Computed values

Cu(111) with adsorbed CH3CN by r2SCAN+rVV10//rev-vdW-DF2 (remark: the same calculation in rev-vdW-DF2 missed its lab check on binding energies) -> ΔG of adsorption at 200 °C and a pressure of 10 Pa, harmonic adsorbate model 0.43 eV, ΔG of adsorption at 300 °C and a pressure of 10 Pa, harmonic adsorbate model 0.64 eV, ΔG of adsorption at 400 °C and a pressure of 10 Pa, harmonic adsorbate model 0.85 eV
one Ca atom on suspended single-layer h-BN with a 21.8° tilt GB made of 5-7 rings, N-N bonded by RPBE on r2SCAN+rVV10 geometries (remark: not checked against measurements) -> E_b(top→bottom) through the sheet, referenced to the landing site 2.86 eV, E_b(bottom→top) through the sheet, referenced to the landing site 3.98 eV
perovskite SrTiO3 with 1 Mg for Ti and 1 O vacancy in 8 formula units, lowest arrangement found, stress-free, space group P1, pseudocubic axes a ≤ b ≤ c by DFT-PBEsol (remark: not checked against measurements; the cell is polar, so this may be a frozen ferroelectric's response; omits the quantum motion that keeps real SrTiO3 non-polar; includes local shifts around the defects) -> ionic dipole moment per unit volume from formal charges 4.3 μC/cm2
Mo/Mo(111), slab area 1.2 × 10⁻¹⁴ cm² per cell by r2SCAN+rVV10//rev-vdW-DF2 (remark: not checked against measurements; a forced packing, past saturation) -> E_form per adsorbate (mean, 18.3 nm⁻², μ_Mo = bulk Mo) 0.29 eV
the gas-phase dissociative electron attachment e⁻ + NbBr2 → NbBr⁻ + Br by ωB97M-V//ωB97X-D3(BJ) (remark: not checked against measurements; a ground state's spin is unsure) -> E_th (thermochemical, 0 K) 3.12 eV
monoclinic P21/c HfO2 with 6.25% cation-site Gd doping and 1.56% of O sites vacant for charge compensation, film constrained in plane to the (001) net of the polar phase, biaxially strained by -2%, own lowest-energy orientation, alloy modeled by one Hf30Gd2O63 SQS by DFT-r2SCAN (remark: not checked against measurements) -> ⟨ε^S⟩, static relative permittivity 16.7, clamped out-of-plane static dielectric constant with the long axis normal to the film and the 2-fold axis in-plane 14.8, average high-frequency dielectric constant ε_∞ 4.52, lowest principal static dielectric constant at constant strain 14.3, intermediate principal static dielectric constant (strain-clamped) 17.6, largest principal static relative permittivity ε^S 18.3
SiHCl(ads) → SiCl(ads) + H(ads) on HfSi(210) (Si termination, b < c < a setting) by harmonic transition-state theory on RPBE//rev-vdW-DF2 -> log10(k_1/s⁻¹), forward step, T = 200 °C 8.2, log10(k_1/s⁻¹), forward step, T = 300 °C 9.0, log10(k_1/s⁻¹), forward step, T = 400 °C 9.7, log10 of the reverse rate constant in s⁻¹ at 300 °C, per site at unit coverages 11.5
H_i close to the Si(001)–Si3N4 boundary, 8.5 Å into the Si from interface 1, bonded to 2 Si at charge +1, bonded to 1 Si at charge -1 by TASK (remark: one site in one model; shallow levels aren't counted) -> preferred charge state for a Fermi level at the Si valence-band edge 1 e, stable charge state with the Fermi level at the conduction band minimum of Si -1 e
a-HfO2 with 6.7 surface OH sites per nm², band of the torsion of OH bonded to Hf (the lower in wavenumber of 2 such; one mode per cell), computational cell 1.2 nm² in area by r2SCAN+rVV10 (remark: not checked against measurements; one small patch, and a learned potential made the glass; less sure, as it couples to atoms that were held) -> integrated IR absorption intensity per cell, polarised along the surface normal 35 km/mol
AlN(0001), with three F for every four top Al atoms, C atom (in C2H6Al; bonded to 3 H and Al, and to Al of the surface) of reacted AlMe2Cl (split into C2H6Al (on Al and F) and Cl (on Al)), coverage 1.00 per nm² by PBEsol ΔSCF on r2SCAN+rVV10 geometries (remark: not checked against measurements; the slab has an unscreened polarization field; other products may be lower) -> shift in C 1s binding energy from that of C bonded to 3 H and Al in gas-phase dimethylaluminum chloride (DMAC) 0.46 eV
diamond (carbon), point defect Sc_C, ground-state configuration in each charge state by DFT-HSE06 (remark: the spin is unsure) -> formation energy change ΔE_form at the VBM for defect charge +1 and a -1.5% hydrostatic change in cell volume 559 meV, formation energy change ΔE_form at the VBM for defect charge +1 and a +1.5% hydrostatic change in cell volume -551 meV, E_f(ε) − E_f(0) for charge state q = +1 with E_F at the VBM, biaxial strain ε = -2% in the (001) plane, most favorable orientation 1351 meV, E_f(ε) − E_f(0) for charge state q = +1 with E_F at the VBM, biaxial strain ε = +2% in the (001) plane, most favorable orientation -1174 meV, formation energy at -1% strain under [110] uniaxial stress relative to the unstrained crystal, charge state +1, energetically most favourable orientation, Fermi level at the valence band maximum 249 meV, formation energy at +1% strain under [110] uniaxial stress relative to the unstrained crystal, charge state +1, energetically most favourable orientation, Fermi level at the valence band maximum -426 meV
interstitial hydrogen at an asymmetric 70° grain boundary in hexagonal close-packed ruthenium, boundary planes (10 -6 -4 1)/(8 -6 -2 -9), site no. 1 of 112 in order of increasing energy from a machine-learning potential, 0.99 solutes per nm² by LAK + Landauer transport (remark: the same calculation in r2SCAN missed its lab check on pure metals' clean boundaries) -> RA_doped − RA_clean 0.011 fΩ m², resistance-area product 0.776 fΩ m², mean electron reflection probability for incidence from the (10 -6 -4 1) grain 52.2 %, mean electron reflection probability for incidence from the (8 -6 -2 -9) grain 57.9 %, Landauer–Büttiker conductance per unit area 0.7098 ×10¹⁵ S/m²
aqueous [Co(C3H4N2)(H2O)5]³⁺, octahedral, singlet, ligand bound by 1 ring N, protonated at ring N; ligand, in any protonation state: pyrazole by B3LYP-D4/C-PCM with no outer waters -> Co-N(ring) coordination bond length 1.907 Å, minimum Co–O(H2O) bond distance 1.912 Å, longest Co–water bond distance 1.943 Å
H interstitial defect in amorphous InGaZnO4, electron chemical potential at the CBM, 64 sampled sites that can bind excess electrons by DD-PBE0 (remark: a learned potential made the glass) -> percentage of sites favoring the +1 charge state energetically 91 %, percentage of sites favoring the -1 charge state energetically 9 %
boron nitride (BN) (space group F-43m), point defect C_B, charge-neutral paramagnetic centers with 1 unpaired electron, N_def = 1×10^20 cm^-3 by HSE06 (partly with r2SCAN force constants) + T-matrix and Boltzmann transport (remark: the same calculation in r2SCAN missed its lab check; leaves out scattering by the defect's spin or reorientation) -> mean defect-induced phonon scattering rate at 3 THz 0.038 ns⁻¹, mean defect-induced phonon scattering rate at 4 THz 0.13 ns⁻¹, mean defect-induced phonon scattering rate at 6 THz 0.73 ns⁻¹, mean defect-induced phonon scattering rate at 8 THz 2.8 ns⁻¹, mean defect-induced phonon scattering rate at 12 THz 27 ns⁻¹, mean defect-induced phonon scattering rate at 16 THz 67 ns⁻¹
first activated complex in the rupture of the In-P bond of the InP model cluster In(OH)2(H2O)-PH2 by H2O in aqueous medium, 2 further explicit waters, in pure water, hydrolysis; at this point: H transfer by ωB97M-V/SMD//B3LYP-D4 -> Wiberg bond order between the central In and the leaving P 0.69, q_IAO(central In) 1.45 e, intrinsic atomic orbital (IAO) charge of the departing phosphorus -0.05 e
RuAl (space group Pm-3m), Ni on Al's site by RPBE on r2SCAN geometries (remark: not checked against measurements) -> solution energy of Ni relative to bulk Ni and bulk Al 1.79 eV
CrB-type yttrium monosilicide (space group Cmcm), monocrystalline with (100) top facet, current flow along [001], zero surface specularity by r2SCAN + a Boltzmann size-effect model (remark: not checked against measurements; its bulk resistivity comes from a calculation that missed its lab check) -> 295 K resistivity of a 5 nm-thick film 14.8 micro-ohm cm, 295 K resistivity of a 10 nm-thick film 13.2 micro-ohm cm, 295 K resistivity of a 20 nm-thick film 12.4 micro-ohm cm
e + ReO2Cl3 → Cl + ReO2Cl2+ + 2e (dissociative ionization, gas phase) by B2GP-PLYP-D3(BJ)//ωB97X-D3(BJ) (remark: not checked against measurements) -> E_th (thermochemical, 0 K) 10.73 eV
the reaction Ti(N(CH3)2)2(NH3)Cl* → Ti(N(CH3)2)2(NH2)Cl* + H* on N/Ti-terminated TiN(100) by RPBE//rev-vdW-DF2 (remark: this method puts whole depositions too far uphill) -> Δ_rE for separately adsorbed species -0.38 eV
Ca-alloyed SrTiO3 perovskite with 4 Ca on the Sr sublattice per 8 formula units, one quasi-random cell, (001) film clamped to the lattice of LaNiO3, space group Pm by HSE06 on r2SCAN+rVV10 geometries (remark: not checked against measurements; for one orientation of the dopants) -> calculated VBM–CBM gap 3.8 eV
perovskite CaTiO3 with 4 Hf for Ti in 8 formula units, one quasi-random cell, stress-free, space group P1, pseudocubic axes a ≤ b ≤ c by r2SCAN+rVV10 (remark: this method missed its lab check; the cell is polar, so this may be a frozen ferroelectric's response) -> a-axis soft-mode frequency 156 cm⁻¹, polar soft-mode frequency ω_SM along b 192 cm⁻¹, soft-mode wavenumber along c 190 cm⁻¹, soft-mode fraction of the ionic dielectric tensor component ε_ion,aa 0.14, ratio of the soft-mode dielectric strength to the ionic permittivity along b 0.22, fractional soft-mode contribution to ε_ion along c 0.09
a-InGaZnO (In:Ga:Zn = 3:1:1), O atom (bonded to 4 In at 2.12 to 2.31 Å), pristine structure from quench run 3 by DFT-r2SCAN (remark: such values missed their lab check; a learned potential made the glass) -> C_Q (e²qQ/h) of ¹⁷O 5.68 MHz, η_Q 0.26
reaction Rh(C2H4)2(Cp)* → Rh(C2H4)(Cp)* + C2H4* on Rh(111) precovered with 5.7 NH per nm², slab area 1.57 × 10⁻¹⁴ cm² per cell by harmonic transition-state theory on RPBE//rev-vdW-DF2 (remark: may be too fast, as any rise to the separated fragments isn't counted) -> log₁₀ of the reaction probability per gas-surface collision at 300 °C, without blocking by the layer -17.8
diamond cubic silicon, point defect Cu_Si, charge -1, atom: Si with 1 Cu at 2.27 Å and 3 Si at 2.32 to 2.37 Å, 2.3 Å from the defect by PBEsol ΔSCF on r2SCAN geometries (remark: such values missed their lab check; the ground state's spin is unsure; one k-point can split like atoms by about 0.3 eV; the frozen core may make Si's shifts 10 to 20% too large) -> ΔE_B(Si 2p) relative to the perfect crystal -0.91 eV
2×1 reconstruction of the clean Si(001) surface, reaction Sn (second layer) + Si (top layer) → Sn (top layer) + Si (second layer) (direct exchange between the top two layers; the two bonded atoms swap places directly, with no adatom or vacancy to help), slab model with a 2.36 nm² lateral cell by rev-vdW-DF2//r2SCAN+rVV10 (remark: not checked against measurements; a bare dimer is flat rather than buckled in some state; its electronic state is in doubt) -> forward reaction barrier, E_a,fwd 0.85 eV, reverse barrier 1.29 eV
amorphous Si3N4 with 4.3 NH2 and 4.3 NH per nm², O atom (bonded to C, and to Si of the surface) of intact adsorbed MeCHO, coverage 0.86 per nm² by PBEsol ΔSCF on r2SCAN+rVV10 geometries (remark: its lab check passed, but had no case like this; one small patch, and a learned potential made the glass; the surface is metastable, as it has a lower form; at best metastable, as a reacted form is lower) -> O 1s binding energy (referenced to the vacuum level of the adsorbate-free surface, calibrated to one measured line) 535.14 eV
aqueous oxidation of the Si-Si bond of SiF-Si under the dimer of a nine-atom cage cut from Si(100) and capped with H (a cluster model of silicon) by H2O2, multistep oxidation in 1 M etchant with 3 extra explicit solvent waters by LC-ωPBE-D3(BJ)/SMD//B3LYP-D4 (remark: this method missed its lab check; the change with temperature is unreliable) -> log10 of the reaction rate per bond in 1/s from the Eyring equation at 80 °C with 1 M etchant -4.1
Cu2O(100) with 5.6 bridging OH per nm² (a model of copper's native oxide), (dimethylamino)trimethylsilane adsorbed, 1.43 nm² cell by transition-state theory on rev-vdW-DF2//r2SCAN+rVV10 (remark: not checked against measurements) -> Arrhenius activation energy of molecular desorption at 250 °C 0.75 eV, log10 k_des (k_des in s⁻¹) for desorption of the intact molecule at 150 °C 8.8, log10 k_des (k_des in s⁻¹) for desorption of the intact molecule at 250 °C 10.5, log10 k_des (k_des in s⁻¹) for desorption of the intact molecule at 350 °C 11.7, log10 k_des (k_des in s⁻¹) for desorption of the intact molecule at 450 °C 12.5
the reaction Al(Me-amd)(CH3)2* → Al(CH3)2* + Me-amd* on Al/Co-terminated CoAl(110), Me-amd: N,N'-dimethylacetamidinate by harmonic transition-state theory on r2SCAN+rVV10//rev-vdW-DF2 (remark: the same calculation in rev-vdW-DF2 missed its lab check on barriers; a bond is so stretched that an adsorbate may be little more than its pieces; the barrier may be far too high, as the path may not begin at the reactant's lowest pose; the slab's lower magnetic state isn't used) -> log10(k_1/s⁻¹), forward step, T = 200 °C 5.7, log10(k_1/s⁻¹), forward step, T = 300 °C 6.8, log10(k_1/s⁻¹), forward step, T = 400 °C 7.5
BBB on Al/Sc-terminated Al3Sc(111) by r2SCAN+rVV10//rev-vdW-DF2 (remark: the same calculation in rev-vdW-DF2 missed its lab check) -> reaction energy of formation from gaseous BH3 and gaseous H2 -1.04 eV
S substituting for Al at the coincidence interface of Al-terminated θ-CuAl2(001) with O-terminated α-quartz SiO2(0001), ground-state solute site, one solute per 1.08 nm² of interface, lattice-matched at 3:5 surface cells with a 15° twist, SiO2 strained by 3.5% and -0.4% by DFT-r2SCAN (remark: an idealized interface, with no sites tried inside the SiO2; the partner has distorted) -> nearest Al neighbor distance of the S solute 2.19 Å, nearest Cu neighbor distance of the S solute 2.49 Å, nearest O neighbor distance of the S solute 3.01 Å, Bader charge of the sulfur solute -1.43 e, sulfur solute atomic volume from Voronoi analysis 19.8 Å3